When trigonal CsNaMoCl6 [No. 149] is calculated with PBEsol, the volume is 33.2 Å³ per atom.
We ran PBEsol on K3Ag3Sb2 [R-3m] and found that its volume is 29.9 Å³ per atom.